Relaxed structures from a DFT study of an ordered monolayer of the alcohol C12H26O (R-OH → RO* + H*, R = dodecyl, H* on a surface anion) on bare β-Ga2O3(010)

They can include metastable forms, forms that only their symmetry keeps from distorting, and reference structures, such as a clean host or a free molecule. Many lattices were held, and may come from another functional. Learned potentials proposed many of the starting structures, and made any amorphous part.

A slab (36 C, 24 Ga, 78 H and 39 O atoms), relaxed in rev-vdW-DF2 with the first 20 atoms held:
177
Lattice="2.8843 11.8541 0 -5.7975 0 0 0 0 42" pbc="T T F"
O -4.342 0.069 1.014
O -4.298 3.641 1.036
O -1.664 3.983 1
O -1.263 7.878 1.001
O 1.372 8.219 1.035
O 1.416 11.791 1.014
Ga -4.383 1.8 1.404
Ga -0.049 4.481 1.366
Ga -2.877 7.38 1.366
Ga 1.456 10.06 1.404
Ga -1.458 0.983 2.488
Ga -2.792 4.064 2.471
Ga -0.135 7.796 2.471
Ga -1.469 10.877 2.488
O 0.099 5.854 2.574
O -3.025 6.006 2.574
O 0.068 2.008 2.723
O -2.979 2.07 2.684
O 0.053 9.79 2.684
O -2.995 9.852 2.723
O -1.493 0.023 4.144
O -1.632 4.055 4.103
O -1.296 7.803 4.1
O 1.313 7.989 4.144
O -1.435 11.841 4.147
O -4.241 3.87 4.15
Ga -0.006 4.908 4.205
Ga -2.921 6.952 4.201
Ga -4.483 1.902 4.275
Ga 1.553 9.96 4.274
Ga -2.807 4.018 5.646
Ga -0.115 7.84 5.64
Ga -1.494 1.014 5.705
O -3.047 2.063 5.72
O -2.992 5.917 5.714
O 0.054 5.936 5.718
O 0.115 9.801 5.709
Ga -1.438 10.849 5.708
O 0.1 1.937 5.795
O -3.034 9.93 5.792
O -4.283 3.901 7.245
O -1.553 4.063 7.184
O -1.393 7.816 7.159
O 1.352 7.963 7.204
O -4.289 0.018 7.298
Ga 0.026 5.009 7.326
Ga -2.96 6.878 7.294
O 1.353 11.839 7.286
Ga -4.545 1.951 7.356
Ga 1.602 9.909 7.351
O -3.161 2.203 8.69
Ga -2.639 4.01 8.712
Ga -0.318 7.807 8.698
O 0.198 9.619 8.663
Ga -1.789 0.995 8.803
Ga -1.168 10.832 8.807
O -0.098 1.772 8.944
O -3.129 5.846 8.887
O 0.196 6.026 8.877
H -4.187 5.925 9.047
O -2.881 10.117 8.954
H -2.652 9.231 9.431
H -0.308 2.613 9.467
O -1.688 8.144 9.997
O 0.017 11.795 10.023
O -1.49 3.638 10.17
H -0.728 5.464 10.81
C -1.075 4.504 11.225
H 0.803 3.456 11.27
C -2.941 0.301 11.42
C -1.594 8.117 11.411
H -0.882 0.912 11.504
H -3.345 1.327 11.519
H 0.247 9.244 11.472
H 0.462 7.49 11.603
H -1.992 7.156 11.8
H -2.254 8.917 11.815
H 1.734 11.035 11.786
H -1.926 4.709 11.908
C -0.177 8.333 11.935
H -0.756 11.454 11.911
C -1.546 0.188 12.018
C 0.055 3.831 11.998
H 1.273 5.559 12.439
H -0.342 2.941 12.522
C 0.761 4.749 12.994
H -3.33 3.438 13.189
C -1.496 0.44 13.525
C -0.138 8.445 13.46
H -5.224 1.074 13.568
H 1.809 9.383 13.559
H 0.019 5.245 13.651
H 1.841 7.629 13.75
H -1.913 1.441 13.752
H -0.721 9.335 13.774
H -2.57 11.198 13.848
C -4.014 4.004 13.854
H -0.657 7.574 13.908
C 1.275 8.537 14.031
H 0.735 11.568 14.046
C -0.075 0.343 14.087
H -2.676 5.678 14.143
H -4.536 3.245 14.469
C -3.191 4.916 14.762
H -1.467 3.622 14.919
H -3.87 5.478 15.434
C -0.001 0.576 15.596
C -2.153 4.167 15.597
C 1.307 8.704 15.55
H -2.485 9.517 15.637
H -3.746 1.267 15.651
H -0.44 1.563 15.835
H 0.782 9.64 15.829
H -0.834 5.855 15.905
H -2.568 7.77 15.87
H -1.042 11.382 15.902
H 0.728 7.886 16.023
C -3.075 8.72 16.127
H 2.248 11.686 16.114
C -4.376 0.509 16.156
H -2.659 3.391 16.206
C -1.339 5.079 16.515
H 0.392 3.79 16.675
H -2.028 5.625 17.189
C -0.296 4.337 17.35
H 1.027 6.023 17.64
C -3.036 8.92 17.642
C -4.311 0.718 17.67
H -2.283 1.477 17.75
H -0.991 9.632 17.742
H -4.782 1.686 17.926
H 2.296 9.892 17.899
H -0.8 3.563 17.963
H -1.161 7.89 17.96
H 0.479 11.582 17.957
H -3.666 8.151 18.131
C -2.89 0.686 18.233
C -1.623 8.861 18.224
H -2.038 11.799 18.172
C 0.518 5.257 18.259
H -3.576 3.932 18.45
H -0.169 5.815 18.926
C -4.241 4.525 19.11
H -2.881 6.189 19.304
C -1.581 9.043 19.741
C -2.837 0.86 19.751
H -0.828 1.665 19.846
H -4.754 3.792 19.763
H 0.467 9.74 19.875
H -3.337 1.808 20.027
C -3.394 5.467 19.966
H 0.287 7.991 20.028
H -2.03 10.02 20.008
H 1.973 11.766 20.037
H -3.428 0.058 20.232
H -1.689 4.125 20.214
H -2.223 8.279 20.22
C -1.419 0.856 20.32
C -0.171 8.955 20.326
H -4.062 6.068 20.611
C -2.364 4.742 20.831
H -1.742 5.452 21.402
H -2.856 4.073 21.555
C -1.37 1.019 21.84
C -0.132 9.082 21.849
H -5.161 1.87 21.959
H 1.931 9.777 22
H -5.21 0.104 22.149
H -1.89 1.952 22.122
H -0.592 10.043 22.146
H 1.747 8.02 22.178
H -1.943 0.199 22.312
H -0.768 8.294 22.295
C 0.055 1.038 22.393
C 1.283 8.991 22.42
H 0.066 1.154 23.487
H 1.288 9.1 23.516

A slab (36 C, 24 Ga, 78 H and 39 O atoms), relaxed in rev-vdW-DF2 with the first 20 atoms held:
177
Lattice="2.8843 11.8541 0 -5.7975 0 0 0 0 42" pbc="T T F"
O -4.342 0.069 1.014
O -4.298 3.641 1.036
O -1.664 3.983 1
O -1.263 7.878 1.001
O 1.372 8.219 1.035
O 1.416 11.791 1.014
Ga -4.383 1.8 1.404
Ga -0.049 4.481 1.366
Ga -2.877 7.38 1.366
Ga 1.456 10.06 1.404
Ga -1.458 0.983 2.488
Ga -2.792 4.064 2.471
Ga -0.135 7.796 2.471
Ga -1.469 10.877 2.488
O 0.099 5.854 2.574
O -3.025 6.006 2.574
O 0.068 2.008 2.723
O -2.979 2.07 2.684
O 0.053 9.79 2.684
O -2.995 9.852 2.723
O -1.63 4.07 4.095
O -1.297 7.788 4.108
O -1.43 11.834 4.13
O -1.48 0.034 4.159
O -4.223 3.882 4.155
Ga 0.002 4.907 4.188
Ga -2.931 6.948 4.213
O 1.297 7.976 4.154
Ga -4.46 1.898 4.268
Ga 1.538 9.963 4.279
Ga -2.789 4.042 5.639
Ga -1.44 1.032 5.734
O -3.022 2.052 5.709
O 0.075 5.902 5.722
Ga -0.132 7.82 5.655
O 0.102 9.793 5.722
Ga -1.48 10.806 5.656
O 0.162 1.959 5.79
O -2.968 5.967 5.769
O -3.071 9.874 5.784
O -1.515 3.959 7.125
Ga 0.078 4.846 7.235
O -1.339 7.856 7.206
O -1.506 0.036 7.314
Ga -4.398 1.875 7.327
O -4.135 3.894 7.268
Ga -2.951 7.01 7.323
O 1.238 7.924 7.286
O -1.441 11.794 7.263
Ga 1.507 9.961 7.397
Ga -1.54 10.485 8.571
O -0.017 2.002 8.707
Ga -2.606 3.958 8.652
Ga -0.163 7.805 8.72
O -3.086 2.093 8.753
O 0.11 5.831 8.806
O -3.074 9.684 8.805
O 0.078 9.739 8.776
Ga -1.61 0.989 8.919
O -2.925 5.917 8.856
H 0.083 2.643 9.443
H -0.388 5.426 9.568
H -2.403 6.349 9.59
O -1.549 4.005 10.214
O -1.052 7.521 10.324
H -2.312 11.852 10.335
O -1.505 0.187 10.536
H -3.447 3.707 11.096
H 1.267 8.713 11.147
C 2.658 11.822 11.105
H -1.143 9.441 11.172
C -2.377 3.793 11.388
C -0.855 8.4 11.43
H -3.114 10.802 11.532
H 0.086 2.018 11.686
H -2.107 2.819 11.837
H -2.447 5.879 11.95
C 0.579 8.397 11.959
H -3.536 0.87 12.209
C 0.091 1.016 12.159
H 0.854 7.361 12.24
H -1.546 8.068 12.226
C -2.251 4.899 12.425
H -0.099 5.192 12.469
H 0.573 10.377 12.826
C -4.393 0.807 12.908
H -0.749 1.01 12.879
H -3.062 4.742 13.164
C -0.915 4.923 13.168
C 0.731 9.334 13.163
H -2.9 9.439 13.184
H -1.482 11.642 13.339
H -0.691 3.901 13.531
H -4.329 2.854 13.601
H -0.077 9.119 13.889
C 2.074 9.236 13.894
C -4.25 1.837 14.031
H -1.132 6.91 14.016
H -2.093 1.901 14.176
H -3.57 8.198 14.25
C -0.922 5.88 14.362
H 1.226 6.109 14.496
H -5.115 1.735 14.716
H 2.047 11.24 14.706
C -2.962 1.736 14.842
H -1.763 5.61 15.032
C 2.181 10.204 15.075
H -2.852 0.71 15.241
C 0.377 5.868 15.166
H -1.453 10.292 15.159
H 0.567 4.842 15.539
H -3.055 3.763 15.59
H 1.339 10.021 15.771
C -2.299 10.114 15.85
C -2.91 2.741 15.991
H 0.188 7.868 15.974
H -0.758 2.896 16.112
H -2.165 9.084 16.235
C 0.373 6.841 16.345
H -3.272 7.023 16.478
H -5.232 0.282 16.618
H -3.767 2.56 16.67
C -1.61 2.693 16.791
H -0.478 6.603 17.013
C -2.216 11.108 17.01
H -0.055 11.211 17.122
H -1.454 1.666 17.178
C -4.127 6.816 17.153
H -3.962 5.794 17.545
H -1.734 4.709 17.566
H -3.068 10.936 17.697
C -0.91 11.034 17.803
H 1.539 8.836 17.922
C -1.575 3.684 17.953
H 0.574 3.857 18.068
H -0.775 10.009 18.199
C 1.691 7.811 18.313
H -1.952 7.938 18.449
H -3.854 1.208 18.557
H -2.428 3.479 18.63
C -0.271 3.637 18.748
C -3.731 0.183 18.957
H 0.832 7.61 18.981
H -1.572 0.271 19.102
H -0.103 2.607 19.117
C -2.812 7.758 19.124
H -2.674 6.735 19.522
H -4.595 0.016 19.63
H -0.418 5.639 19.556
C -2.44 0.11 19.772
C -0.231 4.612 19.925
H -2.851 9.787 19.884
H -3.878 4.786 19.97
H 0.565 10.943 20.184
C -2.758 8.757 20.28
H -0.605 8.786 20.437
H -2.487 2.146 20.496
H -1.06 4.384 20.625
C 1.098 4.582 20.683
C -2.384 1.127 20.913
H -3.634 8.607 20.941
H -0.212 1.208 21.099
H -4.523 3.56 21.067
C -1.476 8.639 21.104
H 1.009 6.615 21.468
H -1.391 7.607 21.491
H -3.258 0.981 21.576
C -1.098 1.036 21.734
C 1.162 5.586 21.833
H -1.469 10.67 21.902
H -0.99 0.038 22.19
H -3.66 5.555 22.346
C -1.404 9.631 22.264
H -1.076 1.781 22.545
H 0.381 5.383 22.584
H -0.461 9.53 22.826
H -2.234 9.474 22.972

A slab (36 C, 24 Ga, 78 H and 39 O atoms), relaxed in rev-vdW-DF2 with the first 20 atoms held:
177
Lattice="2.8843 11.8541 0 -5.7975 0 0 0 0 42" pbc="T T F"
O -4.342 0.069 1.014
O -4.298 3.641 1.036
O -1.664 3.983 1
O -1.263 7.878 1.001
O 1.372 8.219 1.035
O 1.416 11.791 1.014
Ga -4.383 1.8 1.404
Ga -0.049 4.481 1.366
Ga -2.877 7.38 1.366
Ga 1.456 10.06 1.404
Ga -1.458 0.983 2.488
Ga -2.792 4.064 2.471
Ga -0.135 7.796 2.471
Ga -1.469 10.877 2.488
O 0.099 5.854 2.574
O -3.025 6.006 2.574
O 0.068 2.008 2.723
O -2.979 2.07 2.684
O 0.053 9.79 2.684
O -2.995 9.852 2.723
O -1.495 0.026 4.148
O -1.63 4.053 4.099
O -1.295 7.805 4.098
O 1.315 7.991 4.141
O -1.434 11.843 4.142
O -4.241 3.868 4.153
Ga -0.006 4.909 4.207
Ga -2.92 6.952 4.201
Ga -4.485 1.902 4.278
Ga 1.552 9.964 4.271
Ga -2.804 4.015 5.641
Ga -0.11 7.84 5.636
Ga -1.497 1.009 5.717
O -3.048 2.062 5.723
O -2.988 5.916 5.711
O 0.055 5.935 5.719
O 0.115 9.805 5.709
Ga -1.438 10.851 5.702
O 0.1 1.931 5.8
O -3.036 9.939 5.787
O -4.283 3.898 7.247
O -1.549 4.062 7.177
O -1.387 7.83 7.151
O 1.357 7.967 7.187
O -4.295 0.015 7.294
Ga 0.027 5.011 7.332
Ga -2.952 6.886 7.288
Ga 1.607 9.906 7.347
O 1.345 11.837 7.306
Ga -4.558 1.948 7.369
O -3.165 2.21 8.701
Ga -2.65 4.021 8.69
Ga -0.308 7.809 8.693
O 0.229 9.619 8.687
Ga -1.799 0.996 8.828
Ga -1.152 10.818 8.788
O -0.111 1.778 8.948
O -3.133 5.857 8.876
O 0.211 6.035 8.87
O -2.855 10.077 8.933
H -4.212 5.936 9.023
H -0.339 2.662 9.415
H -2.664 9.223 9.457
O -2.977 0.009 10.033
O -1.329 3.788 10.044
O -1.584 8.166 10.062
H -1.976 6.455 11.178
H 0.454 6.717 11.244
C -1.56 7.474 11.303
H 1.921 10.473 11.273
C -1.522 3.531 11.428
C 0.016 11.46 11.417
H 0.382 2.533 11.538
H -0.546 10.516 11.542
H -2.156 2.627 11.59
H -0.86 0.345 11.697
H 0.319 8.399 11.808
H 0.434 4.255 11.938
H -2.056 4.377 11.913
C -0.148 7.397 11.879
C 1.449 11.268 11.878
H -3.368 0.384 12.026
H -2.223 8.018 12.008
C -0.157 3.331 12.085
H -3.949 5.986 13.232
C -0.102 6.918 13.327
H -2.393 9.906 13.327
H -0.647 5.96 13.423
C 1.488 10.913 13.367
H 0.886 10 13.54
H -4.105 1.943 13.583
C -0.211 2.969 13.57
H -0.824 2.057 13.712
H -3.911 7.69 13.693
C 1.325 6.746 13.846
H -2.302 11.617 13.776
C -2.901 10.695 13.917
H 0.991 11.715 13.95
H -4.002 3.651 14.015
H -0.643 7.638 13.971
H -0.726 3.769 14.139
C -4.615 2.74 14.161
H -2.49 5.348 15.236
C 1.392 6.354 15.319
H -0.973 9.317 15.386
C -2.899 10.305 15.395
H 0.802 5.432 15.484
H -3.496 9.381 15.53
H -2.72 1.315 15.616
C -4.615 2.361 15.642
H -2.386 7.061 15.653
H -5.233 1.454 15.793
C -2.981 6.144 15.831
H 0.897 7.137 15.926
H -0.906 11.021 15.85
H -2.592 3.024 16.041
C -1.501 10.094 15.974
H 2.375 11.088 15.98
C -3.211 2.12 16.2
H 0.688 3.162 16.228
H -1.029 4.74 17.252
C -2.926 5.782 17.313
C -1.512 9.69 17.448
H -3.538 4.877 17.495
H 0.411 8.696 17.451
H -1.301 0.696 17.65
H -2.109 8.764 17.571
C -3.195 1.747 17.682
H -0.896 6.455 17.66
H -3.815 0.843 17.843
C -1.51 5.55 17.838
H -3.406 6.589 17.902
H 0.481 10.401 17.908
C -0.117 9.476 18.034
H -2.041 10.467 18.035
H -1.168 2.406 18.072
C -1.789 1.503 18.233
H -3.682 2.552 18.268
H 0.418 4.144 19.282
C -1.474 5.192 19.323
H -2.094 4.291 19.498
H 1.783 8.074 19.531
C -0.135 9.079 19.509
H -0.734 8.155 19.634
H -5.678 0.083 19.701
C -1.774 1.134 19.717
H 0.554 5.856 19.696
H -2.394 0.23 19.877
C -0.066 4.953 19.865
H -1.957 6.004 19.903
H 1.861 9.784 19.965
H 0.251 1.795 20.111
C 1.257 8.866 20.103
H -0.665 9.86 20.09
C -0.371 0.894 20.275
H -2.264 1.94 20.298
H -3.928 3.535 21.318
C -0.04 4.588 21.35
H -0.661 3.688 21.513
H -2.63 7.469 21.622
C 1.238 8.488 21.584
H 0.632 7.572 21.718
C -0.363 0.534 21.762
H -3.8 5.248 21.769
H -1.357 11.348 21.764
C -4.424 4.346 21.878
H -0.523 5.396 21.932
H 1.904 11.484 21.919
H -2.549 9.184 22.072
H -4.134 1.208 22.214
C -3.161 8.272 22.161
H 0.717 9.28 22.155
C -4.753 0.302 22.313
H -0.858 1.341 22.334
H -4.428 4.065 22.943
H -3.196 7.992 23.226
H -4.773 0.023 23.378

A slab (36 C, 24 Ga, 78 H and 39 O atoms), relaxed in rev-vdW-DF2 with the first 20 atoms held:
177
Lattice="2.8843 11.8541 0 -5.7975 0 0 0 0 42" pbc="T T F"
O -4.342 0.069 1.014
O -4.298 3.641 1.036
O -1.664 3.983 1
O -1.263 7.878 1.001
O 1.372 8.219 1.035
O 1.416 11.791 1.014
Ga -4.383 1.8 1.404
Ga -0.049 4.481 1.366
Ga -2.877 7.38 1.366
Ga 1.456 10.06 1.404
Ga -1.458 0.983 2.488
Ga -2.792 4.064 2.471
Ga -0.135 7.796 2.471
Ga -1.469 10.877 2.488
O 0.099 5.854 2.574
O -3.025 6.006 2.574
O 0.068 2.008 2.723
O -2.979 2.07 2.684
O 0.053 9.79 2.684
O -2.995 9.852 2.723
O -1.629 4.055 4.103
O -1.326 7.787 4.07
O 1.28 7.989 4.118
O -1.498 0.052 4.154
O -4.237 3.87 4.169
Ga -0.003 4.901 4.215
Ga -2.956 6.949 4.193
Ga 1.52 9.987 4.213
O -1.447 11.826 4.175
Ga -4.464 1.893 4.298
Ga -0.154 7.802 5.586
O 0.027 9.805 5.635
Ga -1.466 1.069 5.725
O -3.03 2.084 5.723
Ga -2.787 4.027 5.657
O -3.01 5.931 5.713
O 0.052 5.913 5.743
O -3.098 9.904 5.744
Ga -1.531 10.88 5.785
O 0.179 1.89 5.855
O -1.418 7.904 7.098
O 1.301 7.992 7.134
Ga 1.325 9.969 7.091
O -1.555 4.118 7.185
O 1.346 11.847 7.242
Ga -2.973 6.94 7.265
O -4.277 3.883 7.39
Ga 0.035 5.029 7.399
Ga -4.492 1.848 7.477
O -1.484 11.699 7.468
O -2.979 2.059 8.64
Ga -0.281 7.944 8.602
Ga -2.681 3.939 8.683
O 0.326 9.734 8.682
O -0.082 1.912 8.902
O -3.096 5.917 8.855
O 0.142 6.163 8.894
Ga -1.6 0.759 8.956
H -4.1 6.02 9.078
Ga -1.313 10.745 9.151
H -0.347 2.759 9.365
O 2.66 11.225 9.691
O -1.656 8.835 9.766
H 2.116 10.452 9.951
O -1.585 3.738 10.189
O -0.059 11.763 10.218
H -3.616 8.506 10.421
H -0.974 5.665 10.703
H -2.428 7.262 10.847
C -2.569 8.352 10.765
H -3.494 1.655 11.243
H 0.757 3.87 11.206
C -1.224 4.701 11.175
C -3.18 0.617 11.461
H -1.104 1.121 11.708
C -0.012 4.186 11.94
H -2.068 4.863 11.877
H -4.004 0.106 11.992
H -0.227 9.404 12.035
C -2.36 9.018 12.116
H -2.615 10.093 12.05
C -1.887 0.567 12.264
H 1.055 6.034 12.291
H 1.33 11.367 12.292
H -0.295 3.276 12.501
H -0.652 7.797 12.643
C -0.947 8.863 12.678
H -3.089 8.569 12.817
C 0.602 5.217 12.887
H -3.441 4 13.184
H -0.19 5.686 13.505
C -1.947 1.1 13.696
H -2.264 2.16 13.701
H 0.165 1.564 13.82
C -4.139 4.599 13.801
H -2.851 6.334 13.936
C -0.85 9.37 14.118
H 1.248 9.897 14.132
H -1.189 10.424 14.16
H -2.71 0.546 14.275
H 2.643 11.766 14.287
C -0.581 0.963 14.378
H -4.628 3.877 14.484
C -3.338 5.609 14.62
H 0.918 8.226 14.6
H -1.56 8.8 14.749
C 0.551 9.265 14.714
H -1.599 4.35 14.849
H -4.024 6.201 15.257
C -2.277 4.943 15.494
H -0.927 6.63 15.665
C -0.551 1.364 15.853
H -4.278 1.999 15.924
H -0.946 2.39 15.971
H -2.769 4.211 16.167
C 0.618 9.658 16.189
H -3.101 10.265 16.227
H -4.518 0.283 16.263
C -1.449 5.916 16.333
H 0.231 10.689 16.314
H -1.234 0.709 16.427
C -4.943 1.289 16.455
H 0.245 4.594 16.591
H -3.361 8.557 16.582
H -0.063 9.008 16.772
C 2.028 9.57 16.77
H -2.125 6.526 16.964
C -0.428 5.207 17.223
H 0.962 6.852 17.428
H -0.961 4.49 17.879
C -4.896 1.57 17.957
H -2.867 2.324 18.05
C 0.412 6.149 18.084
H 0.442 2.554 18.165
H -2.998 0.576 18.266
C 2.091 9.862 18.268
H -3.74 4.767 18.364
H -1.648 10.536 18.37
H -5.524 0.828 18.486
C -3.48 1.537 18.533
H 1.676 10.87 18.468
H -1.848 8.795 18.559
H -0.256 6.774 18.708
H 1.43 9.154 18.804
C -2.293 9.77 18.842
C -4.39 5.416 18.985
H -2.989 7.048 19.126
H 0.856 4.736 19.663
C -3.516 6.36 19.812
C -3.438 1.714 20.051
H -1.829 5.003 20.08
H -1.437 2.533 20.182
H -1.506 0.774 20.328
H -3.941 2.66 20.326
H 1.632 6.997 20.443
C -2.237 9.919 20.362
H -4.031 0.909 20.525
H -0.163 10.523 20.476
C -2.024 1.706 20.63
H -0.419 8.782 20.618
C -2.495 5.637 20.689
H -2.644 10.908 20.652
H -2.905 9.169 20.829
C -0.826 9.763 20.931
H -1.862 6.349 21.245
H -2.99 4.984 21.426
C -1.991 1.827 22.154
H -0.015 2.735 22.32
H -0.009 0.963 22.448
H -2.543 2.736 22.459
C -0.776 9.878 22.454
H -2.542 0.976 22.595
C -0.573 1.871 22.72
H 0.253 9.785 22.835
H -1.172 10.85 22.792
H -1.385 9.092 22.93
H -0.572 1.95 23.818

A slab (36 C, 24 Ga, 78 H and 39 O atoms), relaxed in rev-vdW-DF2 with the first 20 atoms held:
177
Lattice="2.8843 11.8541 0 -5.7975 0 0 0 0 42" pbc="T T F"
O -4.342 0.069 1.014
O -4.298 3.641 1.036
O -1.664 3.983 1
O -1.263 7.878 1.001
O 1.372 8.219 1.035
O 1.416 11.791 1.014
Ga -4.383 1.8 1.404
Ga -0.049 4.481 1.366
Ga -2.877 7.38 1.366
Ga 1.456 10.06 1.404
Ga -1.458 0.983 2.488
Ga -2.792 4.064 2.471
Ga -0.135 7.796 2.471
Ga -1.469 10.877 2.488
O 0.099 5.854 2.574
O -3.025 6.006 2.574
O 0.068 2.008 2.723
O -2.979 2.07 2.684
O 0.053 9.79 2.684
O -2.995 9.852 2.723
O -4.218 3.873 4.12
O -1.606 4.056 4.068
O -1.292 7.809 4.12
O -1.434 11.817 4.145
O -1.493 0.033 4.173
Ga 0.016 4.909 4.185
Ga -2.923 6.962 4.218
O 1.306 7.991 4.162
Ga -4.472 1.878 4.257
Ga 1.539 9.966 4.268
Ga -2.793 4.038 5.562
O -3.029 2.05 5.701
O 0.077 5.921 5.701
Ga -0.127 7.823 5.681
O 0.101 9.797 5.731
Ga -1.473 10.828 5.711
Ga -1.46 1.014 5.767
O 0.136 1.938 5.768
O -2.958 5.952 5.753
O -3.08 9.923 5.806
O -4.238 3.881 7.111
O -1.519 3.978 7.092
Ga -4.434 1.892 7.289
Ga 0.027 4.927 7.253
O -1.333 7.763 7.259
O 1.29 7.938 7.297
Ga 1.487 9.976 7.332
O -1.409 11.832 7.283
O -1.484 0.088 7.416
Ga -2.953 6.911 7.384
Ga -2.814 4.06 8.433
O -3.001 2.263 8.733
O -2.929 9.746 8.743
O 0.141 9.773 8.69
O 0.139 2.049 8.823
Ga -0.18 7.849 8.768
O -3.046 5.798 8.901
O 0.172 5.858 8.859
Ga -1.352 10.807 8.851
Ga -1.535 1.13 8.996
H 1.167 5.803 9.099
H -5.133 1.611 9.561
H -3.394 9.753 9.608
O -4.48 0.064 10.257
O -0.666 8.024 10.513
O -1.524 0.796 10.795
H -0.95 2.807 11.096
H -1.926 5.479 11.174
H -2.428 9.412 11.33
H 0.305 6.391 11.418
C -1.614 2.028 11.535
H -2.655 2.421 11.493
C -0.535 7.097 11.584
H 2.225 10.78 11.647
C -1.503 11.351 11.579
H -2.678 6.98 11.722
H -0.503 10.896 11.71
C -1.813 6.312 11.89
C -2.596 10.338 11.914
H -4.455 0.35 12.274
H -0.272 7.697 12.48
H -0.211 1.378 13.047
C -1.217 1.83 13
H -3.198 4.134 13.119
H -3.78 8.17 13.218
C -1.818 5.802 13.33
H 0.595 11.846 13.298
C -2.589 9.971 13.402
H -1.133 2.832 13.462
H -0.934 5.154 13.499
H -3.97 5.671 13.527
H 1.08 9.628 13.55
H -3.227 1.449 13.636
C -3.082 5.044 13.739
H -1.644 9.45 13.655
C -2.228 0.988 13.768
C 2.019 9.102 13.814
H -1.688 6.665 14.013
H -2.596 10.898 14.008
H -4.372 2.941 15.134
H 0.738 7.001 15.145
C -3.062 4.669 15.221
C -1.987 0.806 15.266
C 2.003 8.755 15.303
H -0.294 10.864 15.345
H -1.016 0.303 15.442
H -2.147 4.078 15.432
H 0.594 4.463 15.484
H -0.14 8.499 15.474
H -2.872 8.195 15.56
H -4.083 0.491 15.654
C -4.282 3.886 15.705
C 0.782 7.939 15.731
H -1.921 1.79 15.768
H -2.963 5.593 15.824
H 2.044 9.689 15.898
C -0.239 11.835 15.874
H -0.511 5.864 17.097
H 0.314 1.823 17.192
C -4.219 3.581 17.202
C 0.771 7.608 17.223
H -1.402 9.806 17.297
H -3.286 3.024 17.419
H -1.373 7.374 17.418
C -0.16 11.573 17.375
H -0.551 3.333 17.505
H 1.689 7.041 17.477
H 0.78 11.036 17.614
H -2.29 11.3 17.606
C 0.386 2.787 17.733
C -0.454 6.809 17.671
H -4.137 4.533 17.762
H 0.828 8.548 17.807
H -2.997 0.679 17.924
C -1.358 10.757 17.863
H -1.73 4.754 19.088
C 0.466 2.523 19.237
C -0.446 6.499 19.169
H -2.617 8.702 19.209
H -0.778 0.752 19.253
H 0.475 5.937 19.418
H -2.587 6.268 19.401
C -1.356 10.452 19.359
H -4.388 1.985 19.462
H 2.302 10.201 19.521
H -1.658 2.254 19.555
C -1.663 5.708 19.647
H -0.433 9.897 19.621
H -0.382 7.448 19.735
C -0.713 1.721 19.786
H 0.535 3.489 19.773
C -2.578 9.643 19.793
H -1.314 11.398 19.932
H -2.957 3.679 21.101
C -1.636 5.415 21.149
H -3.888 7.579 21.067
C -0.632 1.464 21.291
C -2.618 9.31 21.284
H 0.98 11.545 21.314
H -0.717 4.846 21.389
H 1.035 9.075 21.398
H -5.489 0.927 21.516
H -3.788 5.211 21.451
C -2.861 4.64 21.632
H -1.706 8.746 21.562
H -2.769 1.206 21.653
H -1.554 6.369 21.702
C 1.941 8.502 21.674
C -1.822 0.665 21.823
H -0.564 2.431 21.824
H -2.588 10.247 21.874
H -2.809 4.424 22.711
H -1.736 0.474 22.904
C 1.883 8.145 23.158
H 0.981 7.561 23.399
H -3.039 7.546 23.457
H 1.872 9.053 23.783
